Q: What does r2SCAN+SOC give for a neutral H interstitial in Cd3Hg5Te8 (space group Cm) (32-atom cell, from the pure elements) (remark: doubtful: it includes the strain energy of another functional's geometry)?
A: The E_f is 1.43 eV.

Q: What does HSE06 hybrid DFT give for the (100) surface of Rb2MnHgCl6 (space group Fm-3m, No. 225) (10.8 Å thick film) (remark: not the ground state)?
A: The E_surf is 0.18 J/m^2.

Q: What does PBEsol+D3 give for SnGeSi4N8 (space group Pm, No. 6)?
A: The formation energy is -0.91 eV/atom.

Q: What does HISS give for Nb4Rh (space group R-3m, No. 166)?
A: The N(E) within ~0.2 eV of E_F is 0.523 states/eV per atom.

Q: What does SevenNet-l3i5+D3(BJ) (machine-learned potential) give for In2TeS5 (space group P1, No. 1)?
A: The bulk modulus is 25 GPa.

Task: estimate the DFT-LDA result for the (100) surface of U2Co2Al (space group P4/mbm, No. 127) (3.5 Å thick film).
Answer: E_vac − E_F 3.68 eV

Task: estimate the r2SCAN+D3(BJ)-ATM result for an As dopant on a Cu site in chalcopyrite CuGaTe2 (space group I-42d, No. 122) (1 in every 8 substituted).
Answer: ΔE_sub 2.19 eV

Task: estimate the HSE12 result for the (100) surface of Fr2NbSeBr5 (space group I4mm) (7.6 Å film).
Answer: computed lowest direct band-gap energy E_dir 2.976 eV

Q: What does r2SCAN+SOC give for the neutral Zn self-interstitial in Zn8SeTe7 (space group Cm, No. 8) (32-atom supercell)?
A: The computed E_gap (HOMO-LUMO) is 0.060 eV.

Q: What does r2SCAN meta-GGA give for a (100) film of BaMnCoP2 (about 8 Å thick) (remark: doubtful)?
A: The magnetic moment is 0.54 μB per atom.

Task: estimate the HSE06 hybrid DFT result for a neutral Ca vacancy defect (20-fold site) in Ca3Cu7Ga2 (space group C2/m, No. 12) (36-atom cell, μ_i = μ_i(pure element)) (remark: doubtful: it includes the strain energy of another functional's geometry).
Answer: E_f 1.17 eV

Q: What does mBEEF give for the (110) surface of Sc3Co2Zn (space group P4/mmm, No. 123) (8.7 Å thick film)?
A: The N(E) within ~0.2 eV of E_F is 0.915 states/eV per atom.

Task: estimate the BEEF-vdW result for the (101) surface of Ti4RhPd (space group P4/mmm, No. 123) (11.6 Å thick film).
Answer: computed band gap 0.00 eV

Task: estimate the r2SCAN meta-GGA result for Pd7SeTe8 (space group C2/m, No. 12) (middle dopant pair).
Answer: N(E) within ~0.4 eV of E_F 0.520 states/eV per atom

Q: What does MS-PBEl give for CdAuIn (space group F-43m, No. 216)?
A: The mean atomic volume is 23.0 Å3/atom.

Q: What does HSE06 hybrid DFT give for a neutral Mo vacancy defect (site 7 of 8) in Ta3WMo8 (space group P1, No. 1) (24-atom cell, μ_i = μ_i(pure element)) (remark: doubtful: it includes the strain energy of another functional's geometry)?
A: The E_f is 4.48 eV.

Q: What does SOGGA give for Co2AlSi2 (space group P-3m1)?
A: The N(E) within ~0.4 eV of E_F is 0.329 states/eV per atom.

Task: estimate the HSE12 result for KTe (space group P63/mmc).
Answer: computed lowest direct band-gap energy E_dir 1.764 eV

Q: What does DFT (PBEsol) give for Pt4Cu5Al (space group P-1, No. 2)?
A: The formation energy is -0.34 eV/atom.

Q: What does r2SCAN meta-GGA give for the (100) surface of MnGe4Se5 (space group I4, No. 79) (8.7 Å thick film)?
A: The ionization potential is 4.27 eV.

Q: What does r2SCAN meta-GGA give for an I dopant on a Se site in La4Te2SeS (space group P2/m, No. 10) (1 in every 4 substituted)?
A: The lattice constant a is 7.674 Å, the cell length b is 4.405 Å, the lattice constant c is 7.738 Å, the mean dopant-site bond length (CN = 6) is 3.179 Å and the lattice volume change on a per-atom basis is 1.163 %.

Q: What does r2SCAN meta-GGA give for Ta6VFe (space group I4/mmm, No. 139)?
A: The lattice constant a is 4.493 Å and the lattice constant c is 13.01 Å.

Task: estimate the r2SCAN meta-GGA result for neutral Co on the Ni site (site 2 of 3) in CoPt3Ni2 (space group C2/m, No. 12) (36-atom cell, μ_i = μ_i(pure element)).
Answer: E_f -0.12 eV

Q: What does N12-SX give for the (010) surface of CdZn3S3Se (space group Cm, No. 8) (3.9 Å thick film)?
A: The ionization potential is 6.71 eV.